DFT results

Compound; Case; Method; Remark; ¹⁷O quadrupolar coupling constant C_Q [MHz]
amorphous InGaZnO₄ quenched at 3 K/ps; "O atom (bonded to 1 In, 2 Ga and 1 Zn; 2.70 Å from the defect) at an O vacancy holding one H (charge +1; as H on metal; the missing O was bonded to 3 In; nearest metals In at 1.9 Å, In at 2.2 Å, In at 2.3 Å, Ga at 2.9 Å and Ga at 3.5 Å)"; HSE06 on r2SCAN geometries; "such values missed their lab check; a learned potential made the glass"; 5.00